LDA gives HfZrTi2Si8 (space group Amm2) a DOS within ~0.4 eV of EF of 0.274 states/eV per atom.
PBE+D3(BJ) gives tellurium-I a unit-cell parameter a of 4.305 Å, a c-axis lattice parameter of 5.961 Å, a D_calc of 6.643 g/cm3, an average nearest-neighbor distance of 2.931 Å, a minimum first-shell distance around Te of 2.931 Å and a maximum first-shell bond length around tellurium of 2.931 Å. When Te (P3121) is measured, a = 4.45 Å (A8, 293 K) and the density is 6.24 g/cm³ (hexagonal-rhombohedral, metallic).